cubic PtTiSi in No. 216, neutral Ti-on-Pt antisite, pure-element reservoirs, 24-atom supercell / WC (remark: doubtful: it includes the strain energy of another functional's geometry) / formation energy 4.80 eV
orthorhombic ordered Si1.5Ge0.5C in No. 25 / DFT-PBEsol / lattice constant a 3.088 Å / lattice constant b 10.58 Å / lattice constant c 4.804 Å